Simulation summary

At the r2SCAN+rVV10 with HSE06 band edges level, Nb on V's site in alpha-V2O5 (space group Pmmn) (in the growth that favours it most) (remark: further charges may be stable) shows a formation energy with Fermi level in mid gap of 0.71 eV.